Computed values

r²SCAN+rVV10 predicts that rhombohedral Ba8PdAu3 [#166] has a product of resistivity and electron mean free path along the least favourable axis of 33.3 ×10⁻¹⁶ Ω m² and a spin polarization P of the electric current of -14 %.